r2SCAN predicts that a pair made of Al on the Ga site and a vacant O site (AlGa–VO) in β-Ga2O3 (on the O site with 3 Ga neighbours at a mean 1.91 Å and the Ga site with 6 O neighbours at a mean 2.00 Å, net spin 0 μB at charge +2 and 1 μB at charge +1, in a metastable form at charge +2) (remark: one charge is never the lowest (negative U); the pair isn't bound at some charges; such energies were too low in their lab check) has a vertical excitation energy from the defect level to the CBM, initial charge state +1 of 2.53 eV.
DD-r2SCAN gives a vacancy of O next to interstitial H in monoclinic HfO2 (P21/c) (on the O site with 3 Hf neighbours at a mean 2.08 Å, net spin 1 μB at charge +2 and 0 μB at charge +1, in a metastable form at charge +2) (remark: one charge is never the lowest (negative U); the pair isn't bound at some charges; the host also self-traps holes; such values missed their lab check) an E_abs for hole photoemission to the valence band from q = +2 (vertical) of 1.87 eV.
r2SCAN predicts that Cu on the Ti site (CuTi) in rutile TiO2 (net spin 1 μB at charge -2 and 0 μB at charge -3) (remark: depends on the cell's size; such energies were too low in their lab check) has a vertical excitation energy from the defect level to the CBM, initial charge state -3 of 1.09 eV.